{"compound": "TiHfTaNbO8", "space_group": "P-1", "method": "SevenNet-0 (machine-learned potential)", "remark": "doubtful: the cell and its end members may not have kept one structure", "energy of mixing from TiHf2NbO8 and TiTa2NbO8 in the C2/m structure [meV/atom]": -0.678}